| crystal | symmetry | case | theory | remark | result |
|---|---|---|---|---|---|
| tetragonal intermetallic AuTl₂ | I4/mcm | r2SCAN structure | LAK | - | Sharvin conductance per unit area through the (001) plane 0.393 ×10¹⁵ S/m²; Sharvin conductance per unit area through the (100) plane 0.434 ×10¹⁵ S/m²; Sharvin conductance per unit area through the (110) plane 0.435 ×10¹⁵ S/m²; Sharvin conductance per unit area through the (101) plane 0.400 ×10¹⁵ S/m²; Sharvin conductance per unit area through the (111) plane 0.411 ×10¹⁵ S/m² |
| cubic intermetallic Sr₃Ir₄Sn₄ | I4̄3m | r2SCAN structure | LAK | - | Sharvin conductance per unit area through the (001) plane 0.254 ×10¹⁵ S/m²; Sharvin conductance per unit area through the (110) plane 0.251 ×10¹⁵ S/m²; Sharvin conductance per unit area through the (111) plane 0.245 ×10¹⁵ S/m² |
| hexagonal intermetallic ZrAuGa | P6̄m2 | r2SCAN structure | r²SCAN | - | Sharvin conductance per unit area through the (0001) plane 0.190 ×10¹⁵ S/m²; Sharvin conductance per unit area through the (101̄0) plane 0.176 ×10¹⁵ S/m²; Sharvin conductance per unit area through the (112̄0) plane 0.178 ×10¹⁵ S/m²; Sharvin conductance per unit area through the (101̄1) plane 0.189 ×10¹⁵ S/m² |
| tetragonal BaPdGe₃ (barium palladium germanide) | I4mm | r2SCAN structure | r2SCAN with spin–orbit coupling | - | Sharvin conductance per unit area through the (001) plane 0.359 ×10¹⁵ S/m²; Sharvin conductance per unit area through the (100) plane 0.494 ×10¹⁵ S/m²; Sharvin conductance per unit area through the (110) plane 0.490 ×10¹⁵ S/m²; Sharvin conductance per unit area through the (101) plane 0.483 ×10¹⁵ S/m²; Sharvin conductance per unit area through the (111) plane 0.483 ×10¹⁵ S/m² |
| tetragonal Mg₂Ir₅B₂As | P4/mbm | r2SCAN structure | LAK | - | Sharvin conductance per unit area through the (001) plane 0.646 ×10¹⁵ S/m²; Sharvin conductance per unit area through the (100) plane 0.294 ×10¹⁵ S/m²; Sharvin conductance per unit area through the (110) plane 0.292 ×10¹⁵ S/m²; Sharvin conductance per unit area through the (101) plane 0.620 ×10¹⁵ S/m²; Sharvin conductance per unit area through the (111) plane 0.599 ×10¹⁵ S/m² |
| tetragonal V₃B₂ (vanadium boride) | P4/mbm | - | LAK | not checked against measurements | Sharvin conductance per unit area through the (001) plane 0.681 ×10¹⁵ S/m²; Sharvin conductance per unit area through the (100) plane 0.480 ×10¹⁵ S/m²; Sharvin conductance per unit area through the (110) plane 0.469 ×10¹⁵ S/m²; Sharvin conductance per unit area through the (101) plane 0.620 ×10¹⁵ S/m²; Sharvin conductance per unit area through the (111) plane 0.581 ×10¹⁵ S/m²; direction-averaged specific Sharvin conductance 0.529 ×10¹⁵ S/m² |
| tetragonal BaNb₇O₉ (barium niobium oxide) | P4/mmm | r2SCAN structure | r2SCAN with spin–orbit coupling | - | Sharvin conductance per unit area through the (001) plane 0.123 ×10¹⁵ S/m²; Sharvin conductance per unit area through the (100) plane 0.333 ×10¹⁵ S/m²; Sharvin conductance per unit area through the (110) plane 0.317 ×10¹⁵ S/m²; Sharvin conductance per unit area through the (101) plane 0.317 ×10¹⁵ S/m²; Sharvin conductance per unit area through the (111) plane 0.311 ×10¹⁵ S/m² |
| rhombohedral Ag₃BO₃ | R32 | r2SCAN structure | r2SCAN with spin–orbit coupling | the lattice has imaginary phonons at 295 K in one or more functionals | Sharvin conductance per unit area through the (0001) plane 0.0622 ×10¹⁵ S/m²; Sharvin conductance per unit area through the (101̄0) plane 0.0579 ×10¹⁵ S/m²; Sharvin conductance per unit area through the (112̄0) plane 0.0581 ×10¹⁵ S/m²; Sharvin conductance per unit area through the (101̄1) plane 0.0620 ×10¹⁵ S/m² |